First-principles data

According to DFT (r2SCAN), one S atom captured by the Al monovacancy in TiAl in No. 123 (S coordination: 8 Ti + 4 Al, incl. E_f of the Al vacancy, μ_S from S2(g), μ_Al from elemental Al) (remark: not checked against measurements; run without spin, though r2SCAN would give the crystal moments) has a solution energy E_sol excluding zero-point energy of -0.34 eV and a ZPE-corrected solution energy of -0.34 eV.